First-principles data

Within LDA, cubic InSe4Ta4Te4 (001) [#216] (16.8 Å thin film) is found to have a near-Fermi-level density of states (DOS, window half-width ≈ 0.2 eV) of 0.467 states/eV per atom. Within HSE, a (110) thin film of SeZn (approximately 12 Å thick) is found to have a calculated lowest direct bandgap of 2.691 eV. A two-dimensional (2D) nanosheet of monoclinic S3Sb2 [#12] (2 monolayers) was studied in PBE+D3(BJ), where its ionisation energy equals 5.85 eV. Within MACE-MPA-0 (machine-learned potential), FePdSi2 [P21] is found to have a lowest Γ-point phonon frequency excluding acoustic modes (imaginary reported as negative) of 91.36 cm^-1.